NiPtTe₂ (0001) [R3m]
functional: r2SCAN+rVV10
adsorption energy of OH calculated with this run's functional: 0.83 eV